Task: estimate the HSE06+D3(BJ) result for Cs3Rb5O4 in Cm (Cm order with 42% unlike pairs) (remark: doubtful: it includes the strain energy of another functional's geometry).
Answer: relative energy vs. the Cm ordering with 58% heteroatomic pairs -1.018 meV/atom